Simulation summary

- SnSiS4 [P-3m1]: GGA-PBE volume 49.5 Å^3/atom